We ran r²SCAN on Zr2Ru5AlSi2 (space group P4/mbm, #127) and found that its ⟨ε2^inter⟩ (800–2500 nm) is 14. We ran r²SCAN on ScNi4Al8 (space group I4/mmm, #139) and found that its ⟨ε2^inter⟩ (800–2500 nm) is 41. When NiPt2Zn3 (space group P4/mmm, #123) is calculated with r²SCAN, the ⟨ε2^inter⟩ (800–2500 nm) is 24. We ran r²SCAN on MgGa2 (space group P63/mmc) and found that its ⟨ε2^inter⟩ (800–2500 nm) is 21. We ran r²SCAN on Mg2ZrIn4 (space group I4/mmm) and found that its ⟨ε2^inter⟩ (800–2500 nm) is 22. We ran r²SCAN on Au6Ga2Al (space group P-62m, #189) and found that its ⟨ε2^inter⟩ (800–2500 nm) is 54. We ran r²SCAN on V2MoCr (space group P4/mmm, #123) and found that its ⟨ε2^inter⟩ (800–2500 nm) is 39. When Ba2CuAu6Sn (space group C2/m, #12) is calculated with r²SCAN, the ⟨ε2^inter⟩ (800–2500 nm) is 33.